DFT-PBEsol gives InBAsSb [Pmm2] (-0.5% biaxial strain in the (001) plane) a maximum first-shell B–neighbour separation r$_{max}$ of 2.060 Å and an out-of-plane strain ε$_⊥$ for the (001) orientation of 0.551 %.
MACE-MPA-0 (machine-learned potential) gives trigonal NiTi$_2$CN$_2$ [P3m1] a volume of 9.3 Å³ per atom.